amorphous SiO2 surface bearing 4.1 OH per square nanometer, etch step (*O)3SiF + PF5(g) → (*O)2SiF2 + *OPF4 (PF5 breaking the Si-O back bond), at the Si that starts bonded to F at 1.58, O at 1.60, O at 1.61 and O at 1.63 Å, whose 1.60 Å bond breaks, 1.45 nm² cell; r2SCAN+rVV10 (remark: one patch of a glass that a learned potential made; one site of one small amorphous model; the reference surface relaxed to a lower form; the surface is metastable, as it has a lower form); highest occupied level of the slab relative to the vacuum level before reaction -8.31 eV; lowest unoccupied orbital energy of the initial slab on the absolute vacuum scale -2.08 eV; dipole change Δμ per cell along the outward surface normal (TS minus starting surface) -0.09 e Å
β-Si3N4(10-10) with 4.5 NH2 and 4.5 NH per nm², etch step (*N)2Si(OH)2 + H2O(g) + H2O(g) → (*N)Si(OH)3 + *NH + H2O(g) (H2O breaking the Si-N back bond, with a second H2O as the proton's relay; once the site has reacted with 1 H2O), 1.32 nm² cell; r2SCAN+rVV10; highest occupied level of the slab relative to the vacuum level before reaction -5.21 eV; lowest unoccupied orbital energy of the initial slab on the absolute vacuum scale -0.91 eV; dipole change Δμ per cell along the outward surface normal (TS minus starting surface) 0.04 e Å